Within HSE, I on Se's site in MgZnSe2 (P-4m2) (an ordered alloy) (remark: this method missed its lab check) is found to have a maximum stable charge state of 1 e and a lowest stable net charge of 0.00 e. The Al-F pair (Al on Ru's site and F off-centre on a vacant Ru site) in Ru (P63/mmc) (96-site supercell, 3.60 Å apart, on lattice sites 4.27 Å apart, sharing 3 host neighbours, F beside 3 Ru) was studied in r²SCAN, where its excess relaxation volume of the pair over the two separated defects combined equals -0.2 Å3, its largest displacement among the host lattice atoms equals 0.05 angstrom, its q_Bader(Al) equals 1.99 e, its minimum Al-Ru distance equals 2.65 angstrom, its displacement of Al from the ideal lattice site equals 0.02 angstrom and its q_Bader(F) equals -0.67 e. The band of the Hf-Cl stretch of Cl bonded to Hf (the lower in wavenumber of 2 such; one mode per cell) at the reacting site after the step N-H* + HfCl4 → N-HfCl3* + HCl on β-Si3N4(10-10) with surface densities of 4.5 nm⁻² for NH2 and 4.5 nm⁻² for NH (simulation cell of 1.3 nm²) was studied in r2SCAN+rVV10 (remark: not checked against measurements; the product may have lower forms; less sure, as it couples to atoms that were held), where its out-of-plane IR intensity per cell equals 0.3 km/mol. Within HSE06 on r2SCAN geometries, an extra W atom in phosphosilicate glass with one P to eight Si (charge state +2, EF at midgap, averaged over the lowest-energy site of each cell) (remark: not checked against measurements; the glass is a bond-switching model; this method may prefer other sites) is found to have a formation energy with μ_W set to the energy of an isolated W atom of -2.26 eV. Within r2SCAN on HSE06 geometries, the Sn_Hf-Nb_Hf associate in monoclinic HfO2 (charge -2, spin 1/2, about C1 symmetry, nucleus: Nb with 7 O at 1.95 to 2.28 Å, part of the defect and with the most spin) is found to have a spin density integrated over the atom's Voronoi cell of 0.745 electrons. rutile-phase TiO2 containing 2 Y in place of Ti and 1 vacant O site per 8 formula units (lowest-energy config. found, (110) film strained to match IrO2, s.g. P1, ideal rutile axes a ≤ b) was studied in DFT-LDA (remark: the same calculation in r2SCAN+rVV10 missed its lab check; the rutile cell may be better seen as another phase, as it has trigonal-prismatic sites; the rutile cell is partly reconstructed; functionals disagree on how polar it is; for one orientation of the dopants; the film keeps a shear from its dopants' order; the cell is polar, so this may be a frozen ferroelectric's response; r2SCAN+rVV10 missed a lab check of how strain shifts anatase's soft mode; undoped rutile TiO2 comes out much too soft), where its soft-mode dielectric strength normalised to the sum over all polar phonons (E ∥ b) equals 0.10. Within HISS, the V_Ge-P_Ge associate in zinc-blende Si0.5Ge0.5 (alloy with ordered site occupancy, spin-only moment 0 μ_B at charge state +1, 1 μ_B at charge state 0, higher-energy metastable configuration at charge state 0) (remark: the same atoms are lower as another defect; such values missed their lab check) is found to have a vertical transition energy for radiative electron capture, initial charge state +1 of 0.89 eV, a Franck-Condon photoionization energy for electron release from charge 0 of 1.29 eV, a classical (Franck-Condon) emission energy for radiative hole capture at charge 0 of 0.06 eV and an E_abs for hole photoemission to the valence band from q = +1 (vertical) of 0.46 eV. Within PBE0-D3(BJ)/SMD//B3LYP-D4, the aqueous cleavage of the Si-O bond of Si(OSiH3)2(O⁻)-OSiH3 (a cluster model of SiO2 in an alkali) by acid hydrolysis with H3O⁺ (3 additional explicit H₂O, etchant at 1 mol L⁻¹, associative reaction path) (remark: this method missed its lab check; the change with temperature is unreliable) is found to have a log10 k (Eyring, per bond, k in s⁻¹, 80 °C, 1 M etchant) of 2.4 and a log10 k (Eyring, per bond, k in s⁻¹, 160 °C, 1 M etchant) of 4.0.